Simulation summary

Compound, Space group, Method, Remark, Density of states within about 0.2 eV of the Fermi level [states/eV per atom]
Ti6AgGa, P-6m2, HISS, "doubtful: the run may have ended in a false, metastable or unconverged electronic or spin state", 0.845